[HSE06-D3//r²SCAN+rVV10] Si(OEt)4 adsorbed on dried amorphous SiO2, with strained, exposed Si and 1.4 free OH per nm², molecular adsorption, coverage 0.69 nm⁻² (remark: the same calculation in r2SCAN+rVV10 missed its lab check; one small patch, and a learned potential made the glass; the surface is metastable, as it has a lower form; at best metastable, as a reacted form is lower in r2SCAN+rVV10): binding energy to the surface (negative if bound) = -1.90 eV
[RPA+rSE@PBEsol//r²SCAN+rVV10] GaMe3 adsorbed on bare Si(100), with buckled dimers (p(2×2)), molecular adsorption, coverage 0.85 nm⁻² (remark: not checked against measurements; at best metastable, as a reacted form is lower in r2SCAN+rVV10): binding energy to the surface (negative if bound) = -0.55 eV
[RPBE-D3//r²SCAN+rVV10] octafluorocyclobutane adsorbed on bare monoclinic HfO2(-111), coverage 0.76 per nm², intact (remark: not checked against measurements): binding energy to the surface (negative if bound) = -0.22 eV
[RPA+rSE@PBEsol//r²SCAN+rVV10] HF on hydroxylated α-Al2O3(0001) with 15.3 bridging OH per nm², molecular adsorption, coverage 0.73 nm⁻² (remark: not checked against measurements): binding energy to the surface (negative if bound) = -0.86 eV
[r²SCAN+rVV10] butanal adsorbed on Mo(110), with half a layer of O in threefold hollows (2×1), molecular adsorption, coverage 0.89 nm⁻² (remark: not checked against measurements): binding energy to the surface (negative if bound) = -1.69 eV